SrPbBi4O8 in Cm, monoclinic, at the lattice parameters of BaSrBi4O8; rev-vdW-DF2; theoretical smallest direct gap 2.241 eV
Mg2Cd2S3Se in Cmm2, orthorhombic; B1WC; theoretical smallest direct gap 2.834 eV
C8H7BrS2 in P-1, triclinic; HSE06+D3; theoretical smallest direct gap 2.244 eV
Be2Ge2P3Sb in C2, monoclinic; LDA; theoretical smallest direct gap 0.664 eV
HfRe2S3Se2Te in Cm, monoclinic, ε_biax = -2.4% in the (001) plane; PBE0 (remark: doubtful: the step to a band edge, which was taken from another method's bands, may not hold here); theoretical smallest direct gap 2.146 eV
Cs3RhF6 in C2/m; B3PW91; theoretical smallest direct gap 4.815 eV
Cs3MoO3H3 in R3, rhombohedral; HSEsol; theoretical smallest direct gap 4.046 eV
C3H12GaN in R3m, rhombohedral, external pressure of 8 GPa; r²SCAN+D3(BJ); theoretical smallest direct gap 6.017 eV